Simulation summary

Within scalar-relativistic ωB97M-V, the calcium–scandium neutral-atom pair in isolation (lowest state found, head-on (180° c.m. scattering), c.m. energies) (remark: not checked against measurements) is found to have a classical turning point at 1000 eV of 0.4808 angstrom and a classical turning point at 3000 eV of 0.3166 angstrom.
Within ωB97M(2)//PBE0-D3(BJ), the gas-phase reaction WF6(NHMe2) → WF6 + HNMe2 (remark: this method missed its lab check) is found to have a bond dissociation enthalpy (BDE) at 298 K of 68.5 kJ/mol.
Within DFT-HSE06, an As vacancy close to the interface between Al₂O₃ and the cation-terminated (001) surface of In₀.₅Ga₀.₅As (In₀.₅Ga₀.₅As side of interface 2 between the lower cation-terminated In₀.₅Ga₀.₅As(001) surface and Al₂O₃, depth 7.9 Å, site bonded to 2 Ga and 2 In) (remark: one site in one model; one charge is only metastable; this method missed its lab check) is found to have an optical (vertical) defect level for charge +3 → +2, referenced to the valence band edge of In₀.₅Ga₀.₅As of 0.49 eV, a lattice relaxation energy following the vertical +3 → +2 transition of 0.51 eV, an optical (vertical) defect level for charge +2 → +3, referenced to the valence band edge of In₀.₅Ga₀.₅As of -0.71 eV, a lattice relaxation energy following the vertical +2 → +3 transition of 0.68 eV and a 1D configuration coordinate offset ΔQ, charge states +3/+2 of 9.7 amu^½ Å.
a free-standing (111) film of 2 cation layers cut from polar orthorhombic (Pca21) Hf0.5Zr0.5O2 (polar axis c, Hf and Zr in alternate planes, in-plane lattice relaxed, with areas as cut, bare, faces named by its polarization as cut) was studied in one-shot HSE06 on r2SCAN+rVV10 orbitals and geometries (remark: not checked against measurements; the film left that phase as it relaxed, and what it became depends on the search; the k-mesh can miss a band edge), where its surface ionization energy at the positive end of the polarization equals 8.18 eV, its IE of the P⁻ face equals 8.58 eV, its E_vac − E_CBM at the positive polar face equals 2.22 eV, its electron affinity of the negative polar surface equals 2.62 eV and its calculated electronic band gap (counting any surface states) equals 5.96 eV.
A Ga atom (neighbours O at 1.86, 1.87, 1.96 and 2.08 Å; H at 1.70 Å; nearest metal In at 3.08 Å; 1.7 Å from the defect) at an O vacancy holding two H (charge +1; as two H on metals; the missing O was bonded to 1 In, 1 Ga and 1 Zn; nearest metals Zn at 1.7 Å, Ga at 2.0 Å, In at 2.3 Å, Ga at 2.8 Å and Zn at 3.6 Å) in amorphous In-Ga-Zn oxide (In:Ga:Zn = 2:1:1) was studied in DFT-r2SCAN (remark: a learned potential made the glass; the structure isn't a minimum in HSE06; this form is never the stable one in HSE06), where its site-projected s spin magnetisation (PAW sphere) equals 0.012 electrons, its p component of the local spin magnetization in the PAW sphere equals 0.027 electrons and its l = 2 spin population in the atom's PAW augmentation sphere equals 0.014 electrons.
gaseous IrS2⁻ (singlet, anion of: iridium disulfide) was studied in r2SCAN-D4//ωB97X-D3(BJ), where its triplet energy relative to the singlet (without ZPE) equals 0.46 eV.
SiF⁻ formation through loss of neutral SiH₃O in DEA to gaseous SiF(OSiH₃) was studied in B2GP-PLYP-D3(BJ)//ωB97X-D3(BJ) (remark: not checked against measurements), where its thermochemical reaction threshold ΔE(0 K) equals 4.95 eV.
Si₃Ge:Al (P-4m2, [Al] = 1.9×10²⁰ cm⁻³, 1.56% of Ge sites) (ordered alloy phase, periodic dopants in the neutral charge state, undoped r2SCAN lattice vectors, spin-orbit effects omitted) was studied in TASK on r2SCAN geometries (remark: not checked against measurements), where its folding-corrected band slope dE/dk at the Fermi surface relative to the undoped band's equals 0.98, its spectral weight retained by the unfolded band at EF equals 85 %, its Al-projected weight of the band at EF equals 1.5 % and its contribution of the replaced host atom to the band at the Fermi surface before doping equals 0.6 %.
Within transition-state theory on r2SCAN+rVV10, the reaction Zr(NMe2)4 → C8H23N4Zr* + H* (by C-H scission; Zr(NMe2)4 = tetrakis(dimethylamido)zirconium) at a full inhibitor layer of butanethiol (bound by BuSH → C4H9* + S* + ½ H2; 2.7 per nm²) on W (110), bare (A = 1.48 nm², P = 10 Pa) (remark: not checked against measurements; assumes that the H is carried off; with estimated vibrations) is found to have a log10(net TOF / s⁻¹) at 150 °C, without competing reactions of -4.1, a log10(net TOF / s⁻¹) at 250 °C, without competing reactions of -4.7 and a log10(net TOF / s⁻¹) at 350 °C, without competing reactions of -5.0.
Within ωB97X-D3(BJ), gaseous AlMe(NHtBu) (name: (tert-butylamido)(methyl)aluminium) is found to have a central atom–ligand distance d(Al–C) of 1.972 angstrom, an Al–N distance of 1.784 angstrom and a ∠C–Al–N of 115 °.
Within RPBE on r2SCAN+rVV10 geometries, the W(110)/w-Al₀.₆₇Sc₀.₃₃N(0001)/W(110) capacitor in short circuit (t = 8 cation layers, ordered zigzag chains of minority cations, bcc W strained to film, monodomain, abrupt interfaces) (remark: not checked against measurements) is found to have an internal electric field along the film normal (positive along the polarization) of 2.8 MV/cm.
the gas-phase dissociative ionization e⁻ + SeMe(vinyl) → Se(vinyl) + CH3⁺ + 2 e⁻ was studied in B2GP-PLYP-D3(BJ)//ωB97X-D3(BJ) (remark: not checked against measurements), where its thermochemical reaction threshold ΔE(0 K) equals 12.32 eV.
Within DFT-HSE06, Ca on In's site in bixbyite In2O3 (Ia-3) (charge 0, spin 1/2, on the In site with 6 O at a mean 2.18 Å, about C1 symmetry, nucleus: O with 4 In at 2.13 to 2.29 Å, 2.73 Å from the atom with the most spin) (remark: a lower, rearranged state exists) is found to have a ¹⁷O principal hyperfine coupling constant (smallest in magnitude) of 3.89 MHz, a ¹⁷O principal hyperfine coupling constant (middle by magnitude) of 4.20 MHz, an oxygen-17 hyperfine interaction tensor eigenvalue farthest from zero of -43.3 MHz and a core spin-polarisation contribution to A_iso(¹⁷O) of 13.7 MHz.
Within r2SCAN-D4//ωB97X-D3(BJ), the gas-phase dissociative ionization e⁻ + WF5(OiPr) → WF4(OiPr) + F⁺ + 2 e⁻ (remark: not checked against measurements) is found to have a thermochemical reaction threshold ΔE(0 K) of 22.85 eV.
Within B2GP-PLYP-D3(BJ)//ωB97X-D3(BJ), the gas-phase dissociative ionization e⁻ + Ir(MeCp)(C2H4)2 → Ir(MeCp)(C2H4)⁺ + C2H4 + 2 e⁻ (remark: not checked against measurements) is found to have a thermochemical reaction threshold ΔE(0 K) of 8.94 eV.
Within PBEsol ΔSCF on r2SCAN+rVV10 geometries, a surface O atom (bonded to H and Si, and to B of the adsorbate; donating an H bond to O; level with the adsorbate-free surface's top heavy atom) beside intact adsorbed BF3 on α-cristobalite SiO2(101) with 4.9 single silanols per nm² (coverage 0.61 per nm²) (remark: its lab check passed, but had no case like this) is found to have an O 1s binding energy (referenced to the vacuum level of the adsorbate-free surface, calibrated to one measured line) of 540.12 eV and a ΔBE(O 1s) vs. the substrate peak of 2.18 eV.
1/3[1̄21̄0](101̄0) slip in cadmium selenide (P6₃mc) (interplanar spacing 2.51 Å at the slip plane) was studied in HSE06 on r2SCAN geometries (remark: not checked against measurements), where its γ_usf with in-plane atomic positions held fixed and relaxation along the plane normal equals 540 mJ/m².
Within CCSD(T)//ωB97X-D3(BJ), the gas-phase bond fission of NiHF yielding NiF + H (remark: not checked against measurements) is found to have a bond dissociation energy at 0 K of 2.79 eV.
Within r2SCAN + T-matrix and Boltzmann transport, As_N in wurtzite gallium nitride (charge state +1, 1 unpaired electron, free-carrier scattering neglected, defect concentration 1 × 10²⁰ cm⁻³) (remark: this method missed its lab check on dopants that give free carriers; the defect's scattering is probably a little low; leaves out scattering by the defect's spin or reorientation; rough, as its electronic state depends on the k-points; sensitive to a small gap between the defect's levels) is found to have a 300 K lattice thermal conductivity k⊥c of 86.9 W m-1 K-1 and a κL ∥ c at 300 K of 93.5 W m-1 K-1.
The reaction N-H* + HfCp2Me2 → N-Hf(C5H5)Me2* + CpH (HfCp2Me2 = bis(cyclopentadienyl)dimethylhafnium) on amorphous Si3N4 with 4.3 NH2 and 4.3 NH per nm² (1.16 nm² cell, gas at 10 Pa) was studied in transition-state theory on rev-vdW-DF2//r2SCAN+rVV10 (remark: this method missed its lab check on sticking probabilities; an approximate top, which may be no true saddle; its edge-sharing tetrahedra may be unusually reactive; one patch of a glass that a learned potential made; the slab has a lower form; with estimated vibrations), where its log k (base 10, k in s⁻¹) for the surface reaction from the adsorbed state at 250 °C equals -6.0.
the dissociation of adsorbed SiCl₂N(CH₃)₂ into adsorbed N(CH₃)₂ and SiCl₂ on the Si-terminated (112) surface of tetragonal MoSi₂ was studied in r2SCAN+rVV10//rev-vdW-DF2 (remark: the same calculation in rev-vdW-DF2 missed its lab check), where its barrier height from the adsorbed reactant to the transition state equals 0.48 eV.
A surface Al atom (bonded to 6 Ni and 3 Al, and to F of the adsorbate; 0.1 Å above the adsorbate-free surface's top heavy atom) beside reacted ClF3 (split into Cl (on Al and Ni) and 3 × F (on Al)) on clean NiAl(110) (θ = 1.08 nm⁻²) was studied in r2SCAN+rVV10 (remark: other products may be lower), where its minimum Al–Ni bond length equals 2.44 angstrom, its d_max(Al–Ni) equals 2.64 angstrom, its shortest Al–Al bond equals 2.88 angstrom, its Al-Al bond length (max) equals 2.98 angstrom and its substrate–adsorbate bond distance d(Al–F) equals 1.84 angstrom.
Within DFT (LDA), GaN in the flat-layer P6_3/mmc-type hexagonal structure (planarity imposed), cation sites 12.5% occupied by Ge and 4.17% vacant for charge neutrality (0 GPa, Ga₄₀Ge₆N₄₈ quasirandom supercell, single configuration) (remark: not checked against measurements) is found to have an a-axis lattice parameter of 3.268 angstrom and a unit-cell edge c of 4.662 angstrom.
Within transition-state theory on r2SCAN+rVV10, the reaction C5H14NSi* + NH3 → SiMe3(NMe2) + NH2* at a full inhibitor layer of (dimethylamino)trimethylsilane (bound by SiMe3(NMe2) → SiC5H14N* + ½ H2; 1.9 per nm²) on bare Ru(0001) (1.57 nm² cell, gas at 10 Pa) (remark: this method missed its lab check on layers' densities and losses; the loss may only thin the layer) is found to have a log10(net TOF / s⁻¹) at 150 °C, without competing reactions of -6.3, a log10(net TOF / s⁻¹) at 250 °C, without competing reactions of -4.8, a log10(net TOF / s⁻¹) at 350 °C, without competing reactions of -3.8 and a log10(net TOF / s⁻¹) at 450 °C, without competing reactions of -3.0.